Computed values

the Ca2GeO4(100)/ZnO(10-10) interface was studied in r²SCAN+rVV10, where its interface separation energy equals 1.85 J/m², its shortest interatomic distance across the interface equals 2.01 Å and its interfacial dipole energy equals -2.64 eV.